DFT results

Al1 B3 N4 (P-43m), uniaxial [110] strain of -0.5%; r2SCAN meta-GGA; cell volume per atom 7.0 A^3/atom
Cu2 Mo1 Ta4 W1 (Amm2); PET-OMAD-S (machine-learned potential); cell volume per atom 15.6 A^3/atom
Au1 Ca4 Cu3 Ga2 (Cm), under biaxial strain of +1% in the (001) plane; PET-MAD-S 1.6 (machine-learned potential); cell volume per atom 21.5 A^3/atom
Al1 Ge1 Te3 (P-31m); DFT-LDA; cell volume per atom 28.7 A^3/atom